Simulation summary

With PBE0-D3(BJ)//ωB97X-D3(BJ), we obtain for H atom elimination from SiH<sub>2</sub>(OSiH<sub>3</sub>) upon gas-phase electron capture to leave the SiH(OSiH<sub>3</sub>)⁻ anion (remark: not checked against measurements) a thermodynamic threshold energy at 0 K of 1.67 eV.
With PBE0-D3(BJ)//ωB97X-D3(BJ), we obtain for the gas-phase ion-pair formation e⁻ + HfF4(py) → HfF4⁻ + pyridine⁺ + e⁻ (py: pyridine) (remark: not checked against measurements) a thermodynamic threshold energy at 0 K of 9.61 eV.
Calculations on the gas-phase dissociative ionization e⁻ + SiMe2(OEt) → SiMe2⁺ + OEt + 2 e⁻ with ωB97M-V//ωB97X-D3(BJ) (remark: not checked against measurements; a structure keeps a stray imaginary mode) yield a thermodynamic threshold energy at 0 K of 11.31 eV.
Calculations on the electron-induced dipolar dissociation of gaseous CClBrI into Cl⁻ and CBrI⁺ with ωB97M-V//ωB97X-D3(BJ) (remark: not checked against measurements) yield a thermodynamic threshold energy at 0 K of 7.96 eV.
Calculations on the gas-phase dissociative ionization e⁻ + HfCpH3 → HfH3⁺ + Cp + 2 e⁻ with CCSD(T)//ωB97X-D3(BJ) (remark: not checked against measurements) yield a thermodynamic threshold energy at 0 K of 12.34 eV.
Calculations on the gas-phase ion-pair formation e⁻ + Zr(MeCp)Me → ZrMe⁺ + MeCp⁻ + e⁻ with PBE0-D3(BJ)//ωB97X-D3(BJ) (remark: not checked against measurements) yield a thermodynamic threshold energy at 0 K of 9.10 eV.
With r2SCAN-D4//ωB97X-D3(BJ), we obtain for the reaction AlH<sub>2</sub>F(g) + e⁻ → AlHF(g) + H⁻(g) (remark: not checked against measurements) a thermodynamic threshold energy at 0 K of 2.72 eV.
Calculations on the gas-phase dissociative electron attachment e⁻ + Ti(OMe)4(OH2) → Ti(OMe)4⁻ + H2O with PBE0-D3(BJ)//ωB97X-D3(BJ) (remark: not checked against measurements) yield a thermodynamic threshold energy at 0 K of -0.03 eV.
With ωB97M-V//ωB97X-D3(BJ), we obtain for the reaction TiBr<sub>4</sub>(g) + e⁻ → TiBr<sub>3</sub>(g) + Br⁻(g) (remark: not checked against measurements; unsure, as CCSD(T) disagrees) a thermodynamic threshold energy at 0 K of -0.39 eV.
With B2GP-PLYP-D3(BJ)//ωB97X-D3(BJ), we obtain for the gas-phase dissociative ionization e⁻ + AlCl(OEt) → AlCl + OEt⁺ (rearranged) + 2 e⁻ (remark: not checked against measurements) a thermodynamic threshold energy at 0 K of 9.16 eV.
Calculations on the gas-phase dissociative ionization e⁻ + MoCl4(NEtMe) → MoCl4 + NEtMe⁺ (rearranged) + 2 e⁻ with PBE0-D3(BJ)//ωB97X-D3(BJ) (remark: not checked against measurements) yield a thermodynamic threshold energy at 0 K of 7.03 eV.
With CCSD(T)//ωB97X-D3(BJ), we obtain for the ionizing electron–MoH(CO)<sub>4</sub> collision in the gas phase that yields the MoH(CO)<sub>3</sub> cation, a neutral CO fragment and 2 free electrons (remark: not checked against measurements) a thermodynamic threshold energy at 0 K of 8.66 eV.
Calculations on the gas-phase dissociative ionization e⁻ + MoO2(Me-amd)2 → MoO2(Me-amd) + Me-amd⁺ (rearranged) + 2 e⁻ (Me-amd: N,N'-dimethylacetamidinato) with r2SCAN-D4//ωB97X-D3(BJ) (remark: not checked against measurements) yield a thermodynamic threshold energy at 0 K of 11.09 eV.
With r2SCAN-D4//ωB97X-D3(BJ), we obtain for the gas-phase ion-pair formation e⁻ + CuCp(OH2) → CuCp⁻ + H2O⁺ + e⁻ (remark: not checked against measurements; a structure keeps a stray imaginary mode) a thermodynamic threshold energy at 0 K of 12.33 eV.
Calculations on the gas-phase dissociative electron attachment e⁻ + SiMe3(vinyl) → SiMe3 + C2H3⁻ with PBE0-D3(BJ)//ωB97X-D3(BJ) (remark: not checked against measurements) yield a thermodynamic threshold energy at 0 K of 3.59 eV.
Calculations on the gas-phase dissociative ionization e⁻ + P(vinyl) → P⁺ + C2H3 + 2 e⁻ with PBE0-D3(BJ)//ωB97X-D3(BJ) (remark: not checked against measurements) yield a thermodynamic threshold energy at 0 K of 14.15 eV.
With CCSD(T)//ωB97X-D3(BJ), we obtain for the gas-phase dissociative electron attachment e⁻ + ReO3Me → ReO3⁻ + CH3 (remark: not checked against measurements) a thermodynamic threshold energy at 0 K of -0.07 eV.
Calculations on the gas-phase electron-impact dissociative ionization CF<sub>2</sub>I<sub>2</sub> + e⁻ → F⁺ + CFI<sub>2</sub> + 2e⁻ with CCSD(T)//ωB97X-D3(BJ) yield a thermodynamic threshold energy at 0 K of 22.01 eV.
With ωB97M-V//ωB97X-D3(BJ), we obtain for the gas-phase dissociative ionization e⁻ + Si(iBu)F3 → SiF3⁺ + iBu + 2 e⁻ (remark: not checked against measurements) a thermodynamic threshold energy at 0 K of 13.30 eV.
With r2SCAN-D4//ωB97X-D3(BJ), we obtain for the gas-phase dissociative electron attachment e⁻ + YH(NHMe)2 → YH(NHMe)⁻ + NHMe (remark: not checked against measurements) a thermodynamic threshold energy at 0 K of 3.09 eV.
With ωB97M-V//ωB97X-D3(BJ), we obtain for the electron-induced dipolar dissociation of gaseous SeOF<sub>3</sub> into O⁻ and SeF<sub>3</sub>⁺ (remark: not checked against measurements) a thermodynamic threshold energy at 0 K of 9.89 eV.
Calculations on the gas-phase dissociative electron attachment e⁻ + TiF4(OMe2) → TiF4⁻ + Me2O with ωB97M-V//ωB97X-D3(BJ) (remark: not checked against measurements) yield a thermodynamic threshold energy at 0 K of -1.12 eV.
With ωB97M-V//ωB97X-D3(BJ), we obtain for the gas-phase dissociative electron attachment e⁻ + TaCl5(thf) → TaCl4(thf)⁻ + Cl (thf: tetrahydrofuran) (remark: not checked against measurements) a thermodynamic threshold energy at 0 K of 2.10 eV.
With r2SCAN-D4//ωB97X-D3(BJ), we obtain for the gas-phase ion-pair formation e⁻ + VO(OiPr)2 → V(OiPr)2⁺ + O⁻ + e⁻ (remark: not checked against measurements) a thermodynamic threshold energy at 0 K of 11.91 eV.